DFT results

cubic BaSrSnBiO6 (#216) | HSE06 (remark: doubtful: it includes the strain energy of another functional's geometry) | excess enthalpy over a mechanical mixture of Fm-3m Ba2SnBiO6 and Fm-3m Sr2SnBiO6: 2.189 meV/atom